DFT results

## a-InGaZnO (In:Ga:Zn = 1:1:4), Zn atom (bonded to 4 O; to 5 O without the defect; 2.56 Å from the defect) at an O vacancy (charge +2; the missing O was bonded to 1 Ga and 3 Zn; nearest metals Zn at 2.2 Å, Zn at 2.4 Å, Ga at 2.4 Å, Zn at 2.6 Å and Ga at 3.1 Å)
HSE06 on r²SCAN geometries results
remark: such values missed their lab check; a learned potential made the glass
⁶⁷Zn C_Q: 27.8 MHz

## gaseous RhMeF, name: fluoro(methyl)rhodium
r²SCAN-D4//ωB97X-D3(BJ) results
electronic energy of the S = 3/2 state relative to the S = 1/2 state: 0.25 eV

## bare (110) face of RuAl, Al atom (in CH3AlCl; bonded to C and Cl, and to 2 Ru of the surface) of reacted AlMeCl2 (split into CH3AlCl (on Ru) and Cl (on Al and Ru)), coverage 1.00 per nm²
r²SCAN ΔSCF on r²SCAN+rVV10 geometries results
remark: its lab check passed, but had no case like this; its calibration, in a metal, may not carry over; other products may be lower
binding energy of the Al 2p3/2 photoemission line (zero at the Fermi level, calibrated using one measured line): 72.85 eV

## the Σ7 (321)[-111] symmetric tilt grain boundary in rock-salt TaC
RPBE results
remark: not checked against measurements
separation energy: 3.27 J/m2